Calculated properties

According to PBEsol on HSE06 geometries, a defect pair of Y substituting for Ge and N substituting for O in alpha-quartz GeO$_{2}$ (charge 0, spin 1, about C1 symmetry, nucleus: O with 1 Ge at 1.70 Å and 1 Y at 2.08 Å, 2.91 Å from the atom with the most spin) has a ¹⁷O Fermi contact term of -4.33 MHz, an anisotropic ¹⁷O hyperfine coupling constant b (A∥ = a + 2b) of -3.34 MHz, a C$_{Q}$(¹⁷O) of -5.67 MHz and a net unpaired spin inside the atomic Voronoi polyhedron of 0.041 electrons.
According to r2SCAN+rVV10 on rev-vdW-DF2 geometries, an ordered monolayer of the silanetriol C10H7F17O3Si (O-H* + R-Si(OH)3 → O-Si(OH)2R* + H2O, R = 1H,1H,2H,2H-perfluorodecyl) on hydroxylated rutile SnO2(110), with 4.7 terminal OH and 4.7 bridging OH per nm² (remark: not checked against measurements; sensitive to the slab's thickness; the silanes aren't cross-linked; a small difference, which magnifies errors) has an energy change per molecule added on taking the packing density from 2.33 to 3.11 per nm² (negative if energy is released) of -1.3 eV.
At the HSE06 level, V_O near the a-HfO$_{2}$/a-Al$_{2}$O$_{3}$ interface (d$_{int}$ = 5.0 Å (in a-Al$_{2}$O$_{3}$, from interface #1)) (remark: one site in one model; includes a wider rearrangement of the stack; a lower state of another sort isn't counted; an unsure charge correction; a lower structure may be missing; this method missed its lab check) shows an E$_{t}$ − E$_{v}$ (+2/0), a-HfO$_{2}$ of 3.54 eV.
According to r2SCAN, a defect pair of N substituting for O and Ge substituting for In in bixbyite In$_{2}$O$_{3}$ (charge +3, C1 symmetry, atom: the defect's N, with 1 O and 1 Ge as neighbours) has a highest single-atom vibrational wavenumber with all other atoms frozen of 812 cm⁻¹, a ν̃_E (intermediate-stiffness axis, all other atoms fixed) of 622 cm⁻¹ and a single-atom vibrational frequency in the softest direction with all other atoms frozen of 242 cm⁻¹.
At the r2SCAN+rVV10 level, the band of the Ge-H stretch of GeH bonded to three Ge (3 modes per cell) at the reacting site after the step BH3(g) → BH2* + H* (at two bonded surface atoms (bare Ge and bare Ge)) on otherwise H-terminated Ge(110) (cell area 1.4 nm²) (remark: the product may have lower forms) shows a harmonic wave number of the lowest-energy mode in the band of 2044 cm⁻¹ and a maximum harmonic wavenumber among the band's modes of 2076 cm⁻¹.
According to r2SCAN+rVV10, a surface Ta atom (bonded to 10 Ta, and to 2 C and W of the adsorbate; 0.1 Å above the adsorbate-free surface's top heavy atom) beside reacted W(CO)6 (split into C5O5W (on Ta) and CO (on Ta)) on clean Ta(110) surface (adsorption density 0.81 nm⁻²) (remark: other products may be lower) has a smallest bond length d(Ta–Ta) of 2.83 Å, a longest Ta–Ta bond length of 3.63 Å, a distance from Ta to the nearest C atom of the adsorbate of 2.10 Å, a d$_{max}$(Ta–C) to the adsorbate of 2.49 Å and a Ta–W bond length to the adsorbate of 2.82 Å.
At the rev-vdW-DF2 level, the band of the N-C stretch of CH2 bonded to C and N (mixed with the N-C stretch of CH3 bonded to N; 2 modes per cell) at the reacting site after the step N-H* + Hf(NEtMe)4 → N-Hf(NEtMe)3* + HNEtMe on α-cristobalite SiO$_{2}$(101) surface with 4.9 NH$_{2}$/nm² (cell area 1.6 nm²) (remark: such values missed their lab check in r2SCAN+rVV10; one of several forms of this termination; the product may have lower forms) shows an intensity-weighted harmonic frequency ΣI_iω_i/ΣI_i of 1145 cm⁻¹.
At the HSE06 level, Pt substituting for Li in ferroelectric TaLiO$_{3}$ shows a nearest-neighbor Pt-O distance (charge state +6) of 1.92 Å, an off-centre displacement of the Pt atom at charge +6 of 0.34 Å, a nearest-neighbor Pt-O distance (charge state +5) of 1.90 Å, an off-centre displacement of the Pt atom at charge +5 of 0.31 Å, a nearest-neighbor Pt-O distance (charge state +4) of 1.92 Å and an off-centre displacement of the Pt atom at charge +4 of 0.30 Å.
According to r2SCAN+rVV10, the band of the symmetric Cu-O stretch of O bonded to three Cu (mixed with the antisymmetric Ru-O stretch of O bonded to three Cu and Ru; one mode per cell) at the reacting site after the step RuO4 → RuO3* + O* on clean Cu(111) surface (cell area 0.9 nm²) (remark: not checked against measurements; the product may have lower forms) has an integrated IR absorption intensity per cell, polarised along the surface normal of 2.3 km/mol.
According to HSE06 ΔSCF on r2SCAN geometries, Mg on Zr's site next to Ti on Zr's site in monoclinic ZrO2 [P21/c] (charge 0, atom: O with 1 O at 1.50 Å, 1 Mg at 2.04 Å and 1 Zr at 2.22 Å, 2.0 Å from the defect) (remark: such values missed their lab check) has an O 1s core-level shift relative to the same site in the perfect crystal of 2.37 eV and an O 1s core-level binding energy shift relative to the average over O sites in the perfect crystal of 2.12 eV.
According to optB88-vdW//rev-vdW-DF2, SiH$_{2}$Cl at Si-terminated MoSi$_{2}$(112) (tetragonal polymorph) precovered by 2.4 (CH$_{3}$)$_{3}$CN per nm² (surface cell area 1.65 nm²) (remark: the same calculation in rev-vdW-DF2 missed its lab check on clean surfaces; an adsorbed state may be short-lived; the clean surface's cell may differ in width) has a change in adsorbate binding energy from the clean surface (positive = weakened, negative = strengthened) of 0.31 eV.
According to r2SCAN+rVV10 on rescaled rev-vdW-DF2 geometries, subsurface fluorine occupying an interstitial position in Ru(0001) (5.2 F/nm² adlayer (3 per cell), weakest-bound atom placed in its most stable position 2.15 to 4.3 Å beneath the surface, all others adsorbed) (remark: the same calculation in rev-vdW-DF2 missed its lab check on pure metals; metastable, as a structure with a displaced host atom lies lower) has an energy relative to adsorbed F of 6.36 eV.